Task: estimate the DFT (r2SCAN) result for Al self-diffusion along the coincidence interface of Al(111) with N-terminated TiN(111) (lattices matched 13:12 by surface cells, in-plane rotation 16.1°, TiN lattice strained to fit by -1.7% and -1.7%) (remark: this method missed its lab check; an idealized interface; the clean interface may be only metastable; may depend on the cell's width).
Answer: formation energy of the Al self-interstitial 2.54 eV